First-principles data

DFT-PBE gives the (11-20) surface of NaNbO3 (R3c) (5.5 Å film) an ionization energy of 5.53 eV. HSEsol gives Pb2ZrTiO6 (Pmm2) a calculated largest gap near E$_{F}$ of 3.338 eV and a calculated electronic gap between occupied and empty levels of 3.338 eV. DFT-PBE predicts that the (111) face of bcc Fe (4.9 Å thin film) has a work function Φ of 3.92 eV. Experiment gives the (111) surface of Fe (Im-3m) a work function of 4.81 eV (bcc, single crystal, (111) face, photoemission). DFT (r2SCAN) gives Ag substituting for Cd (site 1 of 2) in MgCdZnO3 (Cm) (16.7% Ag) a cell parameter a of 12.35 angstrom, a cell length b of 3.315 angstrom, a c lattice constant of 8.031 angstrom, a mean dopant–neighbour distance over the 4 closest atoms of 2.188 angstrom and a volumetric strain based on volume per atom of -0.527 %. HSE06+D3(BJ) gives As substituting for C (site 6 of 6) in TiSiC2 (P3m1) (1 in 24) a calculated largest gap near E$_{F}$ of 1.035 eV and a calculated electronic gap between occupied and empty levels of 0.000 eV. PET-OMat-S (machine-learned potential) predicts that a neutral Ni-on-Si antisite (next to 3 Co and 1 Ni) in Ta2CoNiSi2 (R3m) (24-atom cell, from the pure elements) has an energy of formation of 1.23 eV. PBE0 predicts that a 2D sheet of ordered SnS$_{1.5}$Se$_{0.5}$ (C2/m) (1L) has an ionization energy of 7.12 eV. DFT (r2SCAN) predicts that ordered NbAs$_{1.5}$P$_{0.5}$ (Cm) has a formation energy per atom of -0.64 eV/atom.